DFT results

trigonal Sb2Te [P-3m1] / r²SCAN+rVV10 / volume 31 Å³/atom
monoclinic Ti6Sn7O26 (titanium tin oxide) [C2/c], gap: HSE06, wavelength: 589, thickness: 500 / r2SCAN meta-GGA / calculated Kane energy of the transition across the least direct gap 0.00 eV